| compound | space group | system | functional | remark | result |
|---|---|---|---|---|---|
| CaCu2S2 | P-3m1 | F substituting for S (FS) | r2SCAN with HSE06 band edges | - | zero-phonon line for hole capture in charge state -1 1.54 eV; d_FC (hole capture, initial charge state -1) 0.51 eV; average vibrational quantum for hole capture by a center of charge -1 21 meV; lower bound on the HR factor for hole capture at charge -1 24.0; classical hole capture barrier (q = -1) 0.51 eV; PL peak position for radiative hole capture by the -1 charge state 1.02 eV |
| antipovite (Cu5O2(PO4)2) | - | - | r²SCAN | - | heat of formation -1.45 eV/atom |
| TcSbO2F8 | P2_1/c | (0 1 0) surface, top layer O (out of SbOF2), then F, Tc, half a layer of O2F2, 2 F, 2 F, SbF2 (out of SbOF2) and SbOF2, from the bulk band edges | r2SCAN+rVV10 | - | conduction band minimum below the vacuum level 5.44 eV |
| Tl3VSe4 | I-43m | Fe substituting for vanadium (Fe_V) | r2SCAN+rVV10 with HSE06 band edges | further charges may be stable | N_unpaired (q = +3) 0.00; N_unpaired (q = +1) 2; N_unpaired (q = 0) 3; N_unpaired (q = -1) 4; N_unpaired (q = -2) 5 |
| CaBi2O(BO3)2 | Pnma | - | HSE06 | - | calculated 1L band gap 4.63 eV |
| monoclinic HfO2 | P21/c | Nb on Hf's site next to a vacancy of Hf | HSE06 | Nb_Hf–v_Hf(-4) may not be converged; Nb_Hf–v_Hf can rearrange into a lower defect | (3-/4-) transition level above the valence band 4.74 eV; (3-/4-) transition level below the conduction band 0.95 eV |
| Cu2BeSiTe4 | I-42m | Be on Si's site | r2SCAN+rVV10 with HSE06 band edges | further charges may be stable | N_unpaired (q = -1) 1; N_unpaired (q = -2) 0.00 |
| chalcopyrite BeGeN2 | - | (1 0 1) surface, top layer half a layer of N, then Be, from the bulk band edges | r²SCAN | - | ionization energy 6.96 eV |
| β-CoGa | - | dilute-limit Si incorporation | r²SCAN | it replaces Ga; with a chemical potential of -0.38 eV for the replaced atom | solution energy referenced to the solute's elemental chemical potential -0.91 eV |
| 3R-MoSe2 | - | F substituting for Se (FSe), site 3a at 0 0 0.25 | r2SCAN+rVV10 with HSE06 band edges | - | full width at half maximum of the emission band at room temperature for hole capture at charge 0 0.33 eV |
| La3BO3N2 | Pnma | H interstitial (H_i), in the growth that favours it most | r2SCAN with HSE06 band edges | - | formation energy (charge +1, Fermi level at VBM) -0.95 eV; formation energy (charge -1, Fermi level at VBM) 3.01 eV |
| YWN3 | P2_1/m | native N interstitial (N_i) | HSE06 | further charges may be stable | (3+/+) transition level above the valence band 1.00 eV; (3+/+) transition level below the conduction band 1.39 eV; (+/-) transition level above the valence band 1.32 eV; (+/-) transition level below the conduction band 1.06 eV; (-/3-) transition level above the valence band 2.32 eV; (-/3-) transition level below the conduction band 0.06 eV |